First-principles data

## aqueous [Mg(HO2)(OH)(H2O)3], trigonal bipyramidal, singlet, ligand bound by 1 O, protonated at O; ligand, in any protonation state: peroxide
B3LYP-D4/C-PCM with no outer waters results
bond length between Mg and the ligand O atom: 2.002 Å
Mg–O(hydroxide) bond distance: 1.932 Å
min. Mg–water bond length: 2.071 Å
longest Mg–O(H2O) bond: 2.121 Å